When Li2Mo3S4 [P1] is calculated with DFT (r2SCAN), the net magnetization is 0.00 Bohr magnetons per atom.
We ran r2SCAN+U on Fe4(SeO3)3(SeO4)3 [P-1] and found that its net magnetization is 0.00 Bohr magnetons per atom.
When CsSbO3 [R-3] is calculated with DFT (r2SCAN), the net magnetization is 0.00 Bohr magnetons per atom.
When SrCdB2O5 [C2/c] is calculated with DFT (r2SCAN), the net magnetization is 0.00 Bohr magnetons per atom.
When NdPaO4 [R-3m] is calculated with DFT (r2SCAN) (remark: 4f moments left out), the net magnetization is 0.00 Bohr magnetons per atom.
When K4Ti3Cl10 [P2_1/c] is calculated with r2SCAN+U, the net magnetization is 0.00 Bohr magnetons per atom.
We ran hybrid DFT (HSE06) on CuAlI4 [I222] and found that its net magnetization is 0.00 Bohr magnetons per atom.
When Co2Ni2Pt5 [I4/mmm] is calculated with DFT (r2SCAN), the net magnetization is 0.87 Bohr magnetons per atom.